## SrAgAuSiTe₃Se in #1
PET-OMat-S (machine-learned potential) results
formation energy: -0.54 eV per atom

## RuPtAl₄ in #166, Hg incorporated on the Al sublattice (4-fold site), site fraction 1/16
GGA-PBEsol results
substitution energy: 1.51 eV

## 2H-copper aluminum dioxide in #194, Pt incorporated on the Cu sublattice, site fraction 1/8
HSE results
calculated widest gap near the Fermi level: 1.178 eV
calculated gap between filled and empty levels: 0.311 eV
net spin moment of the cell: 1 μB
largest spin moment on one atom: 0.286 μB

## TiAuCuIn in #216
EV93 results
density of states within about 0.2 eV of the Fermi level: 0.556 states/eV per atom
mean Fermi velocity: 3.774 10⁵ m/s

## Y4CuIn in P21/m, (110) surface, 8.3 Å film
GGA-PBEsol results
remark: doubtful: the cells may differ in a second way, such as a distortion that only some of them made, so their differences needn't come from the stated change
work function: 3.32 eV

## MgNiSi in #129, Cu incorporated on the Ni sublattice, site fraction 1/8
LDA results
remark: doubtful: it includes the strain energy of another functional's geometry
substitution energy: 0.81 eV

## HfZrAl₄ in #216, neutral missing Zr atom, 24-atom cell, chemical potentials of the pure elements
rVV10 results
remark: doubtful: it includes the strain energy of another functional's geometry
formation energy: 2.94 eV

## Sn₃Te in #123, (110) surface plane, 6.1-Å-thick slab
r2SCAN+SOC results
remark: doubtful
density of states within about 0.2 eV of the Fermi level: 0.512 states/eV per atom

## Y₃Cu₂ in #65
r²SCAN results
density of states within about 0.2 eV of the Fermi level: 0.875 states/eV per atom

## Mg₂ZrTi in #99, (110) surface plane, 4.2-Å-thick slab
PET-OMAD-S (machine-learned potential) results
surface energy: 1.18 J/m²

## Ag₂GeSeTe₂ in #36
r²SCAN results
formation energy: -0.12 eV per atom

## InGaSe2 in P-6m2, Pb substituting for Ga (next to 1 In and 3 Se), 1 in 12
r2SCAN+D3(BJ) results
lattice constant a: 3.916 Å
lattice constant c: 33.00 Å
mean distance from the doped site to its 4 nearest neighbours: 2.862 Å
change in volume per atom: 1.674 %

## Pt₄Cu in #87
GGA-PBEsol results
formation energy: -0.07 eV per atom

## HfTa₂Te₆ in #12
r2SCAN+D3(BJ) results
lattice constant a: 15.02 Å
lattice constant b: 3.765 Å
lattice constant c: 9.507 Å
density: 8.605 g/cm³
mean distance to the nearest neighbour: 2.794 Å
β of the conventional cell: 110.4 °

## Mg₂RhSn in #194
BEEF-vdW results
remark: doubtful
density of states within about 0.4 eV of the Fermi level: 0.375 states/eV per atom

## InAlO₃ in #146
r²SCAN results
lattice constant a: 5.087 Å
lattice constant c: 14.95 Å

## CaPt₂O₄ in #131
GGA-PBEsol results
density of states within about 0.4 eV of the Fermi level: 0.609 states/eV per atom

## ScTaS₄ in #10, sheet, N = 3 layers
sX-LDA results
remark: doubtful: this k-mesh is coarse for a metal
electron affinity: 6.30 eV

## pyrochlore Y₂V₂O₇, Fe incorporated on the vanadium sublattice, site fraction 1/8
HSE results
remark: doubtful: it includes the strain energy of another functional's geometry
substitution energy: 4.24 eV

## Rh2Pd in P-3m1, neutral Pd vacancy, 27-atom cell, Pd-rich
r²SCAN results
formation energy: 1.31 eV

## Ti₆CuTe₂, (10-10) film, ~12 Å thick, indexed on the ordered crystal's axes
r²SCAN results
remark: doubtful: the cells may be in different spin or electronic states, so their differences needn't come from the stated change
work function: 3.75 eV

## TiMo₃Te₈ in #8, I incorporated on the Te sublattice (site 1 of 4), site fraction 1/16
rVV10 results
density of states within about 0.4 eV of the Fermi level: 0.411 states/eV per atom

## Co₃Ga₄ in #166, (0001) surface plane, 19.2-Å-thick slab
r2SCAN+rVV10 results
surface energy: 1.77 J/m²

## Ni2Ga2Al in P-3m1, (11-20) surface, 8.0 Å film
LDA results
density of states within about 0.2 eV of the Fermi level: 0.431 states/eV per atom